We ran r2SCAN meta-GGA on Ba2Pd4Sn3Sb (P-4m2) and found that its ħω_p is 3.80 eV, its RMS Fermi velocity is 5.10 ×10⁵ m/s, its ρ0 × λ is 19.2 ×10⁻¹⁶ Ω m², its ωp,min is 2.31 eV, its largest intraband plasma frequency is 4.35 eV and its ρ0λ along the best axis is 14.4 ×10⁻¹⁶ Ω m².
We ran r2SCAN meta-GGA on V6MoMn5 (Immm) and found that its ħω_p is 4.12 eV, its RMS Fermi velocity is 4.33 ×10⁵ m/s, its ρ0 × λ is 13.3 ×10⁻¹⁶ Ω m², its ωp,min is 3.96 eV, its largest intraband plasma frequency is 4.39 eV and its ρ0λ along the best axis is 11.8 ×10⁻¹⁶ Ω m².
When Co4Ni4Rh (I4/mmm) is calculated with r2SCAN meta-GGA, the ħω_p is 5.93 eV, the RMS Fermi velocity is 3.99 ×10⁵ m/s, the ρ0 × λ is 7.89 ×10⁻¹⁶ Ω m², the ωp,min is 5.76 eV, the largest intraband plasma frequency is 6.01 eV and the ρ0λ along the best axis is 7.81 ×10⁻¹⁶ Ω m².
When Mn2Fe3Ge (I4_1/amd) is calculated with r2SCAN meta-GGA, the ħω_p is 2.33 eV, the RMS Fermi velocity is 2.24 ×10⁵ m/s, the ρ0 × λ is 21.8 ×10⁻¹⁶ Ω m², the ωp,min is 2.31 eV, the largest intraband plasma frequency is 2.37 eV and the ρ0λ along the best axis is 21.2 ×10⁻¹⁶ Ω m².
We ran r2SCAN meta-GGA on Pt5Cu2Al (Pbam) and found that its ħω_p is 3.94 eV, its RMS Fermi velocity is 3.90 ×10⁵ m/s, its ρ0 × λ is 14.0 ×10⁻¹⁶ Ω m², its ωp,min is 3.29 eV, its largest intraband plasma frequency is 4.35 eV and its ρ0λ along the best axis is 11.6 ×10⁻¹⁶ Ω m².
We ran r2SCAN meta-GGA on La2IrPd3Al4 (P-4m2) and found that its ħω_p is 3.96 eV, its RMS Fermi velocity is 4.07 ×10⁵ m/s, its ρ0 × λ is 13.9 ×10⁻¹⁶ Ω m², its ωp,min is 2.61 eV, its largest intraband plasma frequency is 4.48 eV and its ρ0λ along the best axis is 10.7 ×10⁻¹⁶ Ω m².
When Sc13Ga2 (P-1) is calculated with r2SCAN meta-GGA, the ħω_p is 0.99 eV, the RMS Fermi velocity is 0.96 ×10⁵ m/s, the ρ0 × λ is 53.0 ×10⁻¹⁶ Ω m², the ωp,min is 0.92 eV, the largest intraband plasma frequency is 1.11 eV and the ρ0λ along the best axis is 45.0 ×10⁻¹⁶ Ω m².
We ran r2SCAN+rVV10 on Ba2GaSnSe5 (Cmc2_1) and found that its ħω_p is 1.57 eV, its RMS Fermi velocity is 2.99 ×10⁵ m/s, its ρ0 × λ is 65.4 ×10⁻¹⁶ Ω m², its ωp,min is 1.00 eV, its largest intraband plasma frequency is 1.96 eV and its ρ0λ along the best axis is 52.3 ×10⁻¹⁶ Ω m².
When Bi3O5 (C2/m) is calculated with r2SCAN meta-GGA, the ħω_p is 2.29 eV, the RMS Fermi velocity is 5.90 ×10⁵ m/s, the ρ0 × λ is 57.2 ×10⁻¹⁶ Ω m², the ωp,min is 0.25 eV, the largest intraband plasma frequency is 3.81 eV and the ρ0λ along the best axis is 20.7 ×10⁻¹⁶ Ω m².
We ran r2SCAN meta-GGA on MoRh3Pt12 (P4/mmm) and found that its ħω_p is 4.46 eV, its RMS Fermi velocity is 2.91 ×10⁵ m/s, its ρ0 × λ is 8.34 ×10⁻¹⁶ Ω m², its ωp,min is 3.29 eV, its largest intraband plasma frequency is 4.94 eV and its ρ0λ along the best axis is 7.09 ×10⁻¹⁶ Ω m².
When Sr5Bi3O12 (P-1) is calculated with r2SCAN meta-GGA, the ħω_p is 1.20 eV, the RMS Fermi velocity is 2.43 ×10⁵ m/s, the ρ0 × λ is 85.6 ×10⁻¹⁶ Ω m², the ωp,min is 0.32 eV, the largest intraband plasma frequency is 1.79 eV and the ρ0λ along the best axis is 38.3 ×10⁻¹⁶ Ω m².
We ran r2SCAN meta-GGA on HfVPd14 (P4/mmm) and found that its ħω_p is 3.81 eV, its RMS Fermi velocity is 2.84 ×10⁵ m/s, its ρ0 × λ is 11.5 ×10⁻¹⁶ Ω m², its ωp,min is 3.32 eV, its largest intraband plasma frequency is 4.03 eV and its ρ0λ along the best axis is 10.4 ×10⁻¹⁶ Ω m².